{"formula": "unsupported (001) nanosheet of 3 cation layers taken from the Pbcn polymorph of TiO₂ (isostructural with α-PbO₂)", "case": "indexed on a 4.5 × 5.5 × 4.9 Å cell, bare", "xc": "PBEsol on r²SCAN+rVV10 geometries", "remark": "not checked against measurements; these methods wrongly put other TiO2 phases below rutile", "relative energy E_rel (bulk P42/mnm rutile = 0) [meV per cation]": 665.4, "total energy of the uncleaved crystal relative to that of bulk rutile (space group P42/mnm) [meV per cation]": -23.0}